Simulation summary

Hf migration in bulk fcc Cu
functional: RPBE
remark: the same calculation in r2SCAN missed its lab check
Hf–V pair migration energy (Cu sites): 0.58 eV